FrRbLuInI6 (F-43m) by PBEsol -> CBM effective mass 0.31 m₀
B3PAsSb (Cm) by PBEsol -> CBM effective mass 0.29 m₀